1. non-crystalline InGaZnO4, In atom (with a share of the trapped electrons; neighbours O at 2.10, 2.12 and 2.15 Å; nearest metal Ga at 3.12 Å; 1.69 Å from the defect) at an O vacancy (charge 0; the missing O was bonded to 3 In and 1 Ga; nearest metals In at 1.7 Å, In at 2.2 Å, Ga at 2.2 Å, In at 2.3 Å and Ga at 3.5 Å): r2SCAN (remark: such values missed their lab check, which had only other elements; a learned potential made the glass; it may ionize in a larger cell) ¹¹⁵In C_Q 159 MHz, electric-field-gradient (EFG) asymmetry η 0.36